Simulation summary

* RuIn2 [P4/mmm]: DFT-r2SCAN imaginary part of the interband dielectric function at 0.5 eV 15, imaginary part of the interband dielectric function at 0.75 eV 7.4, imaginary part of the interband dielectric function at 1 eV 4.4, imaginary part of the interband dielectric function at 1.25 eV 4.2, imaginary part of the interband dielectric function at 1.5 eV 5.1, imaginary part of the interband dielectric function at 2 eV 5.5
* Sr2Pd3GaSn4 [P-4m2]: DFT-r2SCAN imaginary part of the interband dielectric function at 0.5 eV 81, imaginary part of the interband dielectric function at 0.75 eV 45, imaginary part of the interband dielectric function at 1 eV 32, imaginary part of the interband dielectric function at 1.25 eV 20, imaginary part of the interband dielectric function at 1.5 eV 18, imaginary part of the interband dielectric function at 2 eV 13
* Mg4PdAu5 [P4/mmm]: DFT-r2SCAN imaginary part of the interband dielectric function at 3 eV 5.2, imaginary part of the interband dielectric function at 5 eV 3.3
* LiPrSn2 [Cmcm]: DFT-r2SCAN imaginary part of the interband dielectric function at 0.5 eV 52, imaginary part of the interband dielectric function at 0.75 eV 37, imaginary part of the interband dielectric function at 1 eV 32, imaginary part of the interband dielectric function at 1.25 eV 28, imaginary part of the interband dielectric function at 1.5 eV 24, imaginary part of the interband dielectric function at 2 eV 19